Simulation summary

| Formula | Symmetry | Method | E_form [eV atom⁻¹] |
|---|---|---|---|
| BeGaAlSe₄ | I-4 | r²SCAN | -0.9 |